{"compound": "ordered Zn₀.₅Cd₀.₅Cr₂S₄", "space_group": "F-43m, No. 216", "method": "BLYP", "remark": "doubtful: it includes the strain energy of another functional's geometry", "ΔE_mix vs. Fd-3m ZnCr₂S₄ and Fd-3m CdCr₂S₄ [meV atom⁻¹]": 5.962}